{"formula": "orthorhombic CrTi5(100) surface", "sg": "Cmmm", "case": "8.9 Å film", "xc": "DFT-PBEsol", "density of states within about 0.2 eV of the Fermi energy [states/eV per atom]": 1.463}
{"formula": "tetragonal InNi8(100) surface", "sg": "I4/mmm", "case": "7.6 Å film", "xc": "DFT (LDA)", "density of states within about 0.2 eV of the Fermi energy [states/eV per atom]": 1.814, "spin polarization near the Fermi level [%]": -77.15, "maximum atom-resolved spin moment [μ_B]": 0.693}
{"formula": "CrAl4", "sg": "I4/m", "xc": "DFT (LDA)", "density of states within about 0.2 eV of the Fermi energy [states/eV per atom]": 0.561, "spin polarization near the Fermi level [%]": -6.80, "maximum atom-resolved spin moment [μ_B]": 0.310}
{"formula": "orthorhombic CaGa2Ru(100) surface", "sg": "Pnma", "case": "3.7 Å film", "xc": "DFT-HSE06", "density of states within about 0.2 eV of the Fermi energy [states/eV per atom]": 0.598}
{"formula": "hexagonal CoGeNi(10-10) surface", "sg": "P-62m", "case": "17.1 Å film", "xc": "r²SCAN+rVV10", "density of states within about 0.2 eV of the Fermi energy [states/eV per atom]": 0.651, "spin polarization near the Fermi level [%]": -42.19, "maximum atom-resolved spin moment [μ_B]": 1.701}
{"formula": "orthorhombic PdV(100) surface", "sg": "Pnma", "case": "13.8 Å film", "xc": "DFT-r2SCAN", "density of states within about 0.2 eV of the Fermi energy [states/eV per atom]": 0.765, "spin polarization near the Fermi level [%]": 33.52, "maximum atom-resolved spin moment [μ_B]": 2.309}
{"formula": "GeHfNb2", "case": "slab model of the (001) surface, about 8 Å thick (on the ordered crystal's own axes), with Zr for the outermost Nb", "xc": "DFT-HSE06", "density of states within about 0.2 eV of the Fermi energy [states/eV per atom]": 0.747}
{"formula": "orthorhombic HfN2Ti2", "sg": "Immm", "xc": "r²SCAN+D3(BJ)-ATM+SOC", "density of states within about 0.2 eV of the Fermi energy [states/eV per atom]": 0.389}